revTPSS run on YHf5S8 (Cm) finished: formation energy from the elements = -1.7 eV atom⁻¹